First-principles data

orthorhombic Ga3In2P5 (Imm2, orthorhombic), (100) slab, d_slab = 8.0 Å / WC / ionization potential: 5.3 eV